an adlayer of atomic C on Si/Ti-terminated Ti5Si3(0001), 1.44 nm² cell; r²SCAN+rVV10//rev-vdW-DF2 (remark: not checked against measurements; the surface itself rearranges; run without spin, with rev-vdW-DF2's change with spin added; the program warned about an electronic state); mean formation energy per adsorbate (4.2 per nm², against CH4(g) and H2(g)): 0.23 eV; mean formation energy per adsorbate (8.3 per nm², against CH4(g) and H2(g)): 1.09 eV
isolated neutral Ar–As atom pair, lowest electronic state found, spin-unrestricted; scalar-relativistic r²SCAN; net number of unpaired spins (1.8 Å apart): 1; net number of unpaired spins (2 Å apart): 1; net number of unpaired spins (2.2 Å apart): 1; net number of unpaired spins (2.4 Å apart): 3; net number of unpaired spins (2.6 Å apart): 3; net number of unpaired spins (2.8 Å apart): 3